Computed values

With LAK on r²SCAN geometries, we obtain for an O atom (bonded to 1 In, 1 Ga and 1 Zn; 2.89 Å from the defect) at an O vacancy (charge +2; the missing O was bonded to 1 In, 1 Ga and 1 Zn; nearest metals In at 2.2 Å, Ga at 2.4 Å, Zn at 2.7 Å, Zn at 2.8 Å and In at 3.2 Å) in non-crystalline InGaZnO$_{4}$ (remark: such values missed their lab check; a learned potential made the glass) an electric quadrupole coupling constant C_Q of the O-17 nucleus of 3.62 MHz.
With HSE06-D3(BJ)//r²SCAN+rVV10, we obtain for the reaction O-H* + Si3H8 → O-SiH2(SiH3)* + SiH4 on methylated a-SiO$_{2}$ representing SiOCH, with surface densities of 2.8 nm⁻² for Si-CH$_{3}$ and 1.4 nm⁻² for OH (1.45 nm² supercell) (remark: r2SCAN+rVV10 missed its lab check on barriers; one patch of a glass that a learned potential made; the slab may have a lower form) an E$_{a}$ from the adsorbed state of 1.84 eV and a ΔE$_{TS}$ (vs. separated reactants) of 1.17 eV.
Calculations on the reaction RuO4(g) → Ru(s) + 2 O2(g) with CCSD(T) with measured sublimation enthalpies yield a ΔH$_{rxn}$(298 K) of 2.19 eV.